Computed values

## Si₃Ge:Al (P-4m2, [Al] = 7.5×10²⁰ cm⁻³, 6.25% of Ge sites), ordered alloy at its undoped r2SCAN lattice constants, regularly spaced neutral dopants with local -42m symmetry
r2SCAN meta-GGA results
remark: not checked against measurements
mean nearest-neighbor distance of Al: 2.420 Å
displacement of Al from the lattice site: 0.00 Å
mean nearest-neighbor distance of the replaced atom in the undoped host: 2.396 Å